DFT results

[LDA] rhombohedral Pb2CdSnSe4(11-20) surface (R3m), 10.5 Å thick film: ionisation energy = 5.0 eV
[rev-vdW-DF2+U] rutile GeO2, Ge-site Mo, 1/16 substitution: total spin magnetic moment of the cell = 2 μ_B
[HSE12s] tetragonal Ca2Cu4AlGe3 (P-4m2): N(E) within ~0.4 eV of E_F = 0.332 states/eV per atom
[HSE06] orthorhombic CsHg2InTe4 (I222), neutral vacant Cs site, 32-atom host supercell: total spin magnetic moment of the cell = 1 μ_B, highest spin moment of any atom = 0.073 μ_B
[HISS] rhombohedral Sn4SbP2(10-11) surface (R-3m), 10.5 Å thick film: vacuum work function = 4.7 eV
[HSE06] orthorhombic Zr5TiZn6(0 1 0) surface (Cmmm), 6.9 Å thick film (remark: doubtful): N(E) within ~0.2 eV of E_F = 0.603 states/eV per atom
[BEEF-vdW] Ta3WMo (C2/m), (100) surface, 13.1 Å film: N(E) within ~0.2 eV of E_F = 0.967 states/eV per atom
[SCAN+rVV10] monoclinic TaW3S4Se4 (Cm): N(E) within ~0.4 eV of E_F = 0.256 states/eV per atom
[HSE06] monoclinic WV3SeTe7 (Cm), neutral vacant Te site (site 5 of 7), 36-atom host supercell: N(E) within ~0.4 eV of E_F = 0.124 states/eV per atom, spin polarisation of the electronic states near the Fermi level = 33.23 %, total spin magnetic moment of the cell = 11.03 μ_B, highest spin moment of any atom = 1.954 μ_B
[WC] cubic Rh6SnSb (Fm-3m), neutral vacant Rh site, 32-atom host supercell: N(E) within ~0.4 eV of E_F = 1.077 states/eV per atom
[HSE06+D3(BJ)] rhombohedral NiSe (R-3m), two-dimensional crystal, 1 layer thick: theoretical energy band gap = 0.0 eV
[PBEsol] orthorhombic La2Ni3AlGe4 (C222), Ge-site As (site 1 of 3), 1/12 substitution: N(E) within ~0.4 eV of E_F = 0.426 states/eV per atom